Simulation summary

formula, space group, system, method, remark, density of states within about 0.4 eV of the Fermi level [states/eV per atom]
cubic Zr4O, No. 221, "V_O^0 defect, 40 atoms/cell", hybrid DFT (HSE06), -, 0.613
hexagonal Zn3Cu13, No. 187, "Cd_Zn defect (site 2 of 2), 1 out of 9", HISS, -, 0.198
monoclinic Mo7V5, No. 12, -, HSE12s, -, 0.595
Ba2NiO4, I4/mmm, "neutral Ba interstitial, 35-atom cell", DFT-PBEsol, -, 0.673
trigonal MoSnSe3Te, No. 156, "I_Te defect, 1 out of 4", hybrid DFT (HSE06), -, 0.231
monoclinic Hf3ScTe8, No. 12, "Sc_Hf^0 defect (site 1 of 2), 24 atoms/cell", rVV10, doubtful: a label or description may not fit the structure that was computed, 0.369
tetragonal Ni3Ti5, No. 123, -, DFT-PBEsol, -, 1.078
rhombohedral Sb3Se4, No. 166, -, r2SCAN+D3(BJ), -, 0.394
tetragonal NiIrY2, No. 123, "Ag_Ni defect, 1 out of 8", DFT (r2SCAN), -, 0.523
MgLaPdSi2, I-4m2, "Sn substituting for Si, 1 in 10", DFT (r2SCAN), -, 0.256
orthorhombic TaTi3C3, No. 63, -, MS0, -, 0.342
rhombohedral VHf4C5, No. 166, "neutral vanadium antisite on the Hf site (site 2 of 2), 30 atoms/cell", rev-vdW-DF2, -, 0.290